First-principles data

Task: estimate the PBE+rVV10L result for Ga2 Se1 Te1 [P-6m2, no. 187] (ordered, space group P-6m2, 35% unlike pairs) (remark: doubtful: it includes the strain energy of another functional's geometry).
Answer: energy relative to the P-6m2 order with 30% unlike pairs 0.416 meV/atom

Q: What does PBE+D3(BJ) give for Mo1 S1 Se1 [P-6m2, no. 187] (ordered, space group P-6m2, 5% unlike pairs)?
A: The energy relative to the P-6m2 order with 30% unlike pairs is -0.915 meV/atom.

Q: What does DFT-LDA give for Nb1 Se1 Te1 [P-6m2, no. 187] (ordered, space group P-6m2, 35% unlike pairs) (remark: doubtful: it includes the strain energy of another functional's geometry)?
A: The energy relative to the P-6m2 order with 30% unlike pairs is -2.856 meV/atom.